DFT results

Calculations on AlMoW in Imm2 with PBE yield a unit-cell parameter a of 2.700 Å, a cell length b of 4.281 Å, a length of lattice vector c of 8.166 Å, a theoretical density of 10.79 g/cm³, an average nearest-neighbor distance of 2.679 Å and a d$_{min}$(Mo–first shell) of 2.668 Å. With PBE, we obtain for Lu2Ni12As7 in P-6 a unit-cell parameter a of 9.328 Å and a length of lattice vector c of 3.798 Å. Calculations on C$_2$NbV in R-3m with PBE yield a unit-cell parameter a of 3.075 Å, a length of lattice vector c of 14.89 Å, a theoretical density of 6.859 g/cm³ and an average nearest-neighbor distance of 2.146 Å. With PBE, we obtain for Ti2PtNiSi4 in Pm (-1.6% biaxial strain in the (001) plane) a unit-cell parameter a of 5.330 Å, a cell length b of 3.607 Å, a length of lattice vector c of 6.119 Å, a theoretical density of 6.519 g/cm³, an average nearest-neighbor distance of 2.405 Å and a d$_{min}$(Si–first shell) of 2.290 Å.